Compound; Symmetry; System; Functional; Result
rhombohedral Ti3N2; R-3c, no. 167; (11-23) surface; DFT-PBEsol; surface energy γ 2.42 J m-2
Cu2HgSiS4; Pmn21; -; DFT-r2SCAN; "modulus of rigidity 30 GPa; Young's modulus (Y) 81 GPa"